First-principles data

| Crystal | Space group | System | Method | Remark | E_vac − E_F [eV] |
|---|---|---|---|---|---|
| Sr4Te3 (11-20) | R-3m | 11.5 Å film | vdW-DF-cx | - | 1.9 |
| TaSn2 (0001) | P6_222 | 12.3 Å film | r2SCAN | - | 4.3 |
| NbSe5 | - | I substituting for Se (next to 1 Nb and 2 Se) in a sheet, 1 in 30 | HSEsol | doubtful | 4.8 |
| YZrZn2 | Fm-3m | (110) surface, 9.6 Å film | HSE06 | - | 3.7 |
| RhPdZnAl (110) | P4mm | 6.4 Å film | LDA | - | 5.0 |
| InAu3Sn3 (0001) | R-3 | 11.9 Å film | PBEsol | - | 4.3 |
| AuAgIn | I4mm | (110) surface, 12.6 Å film | HSE06 | - | 4.5 |
| CaScTaIr2 | - | (100) film, about 9 Å thick, with Ru for the outermost Ir | LDA | - | 3.2 |